First-principles data

According to rev-vdW-DF2, an adlayer of PF3 on Si-terminated Mo3Si(110) (1.35 nm² cell) (remark: not checked against measurements) has a ΔE_ads per adsorbate (mean, 5.2 nm^-2, negative = exothermic) of -1.19 eV and a ΔE_ads per adsorbate (mean, 5.9 nm^-2, negative = exothermic) of -1.12 eV.
At the r2SCAN level, wolfram (W) (space group Im3̄m) (in shear on (110) along [1-10], other stresses relaxed) shows an elastic strain energy per atom at a shear strain of 1.4% of 1.8 meV/atom, an elastic strain energy per atom at a shear strain of 3.5% of 11.0 meV/atom, an elastic strain energy per atom at a shear strain of 7% of 42.5 meV/atom, an elastic strain energy per atom at a shear strain of 10.5% of 92.3 meV/atom, an elastic strain energy per atom at a shear strain of 14% of 157.0 meV/atom and an elastic strain energy per atom at a shear strain of 15.8% of 192.7 meV/atom.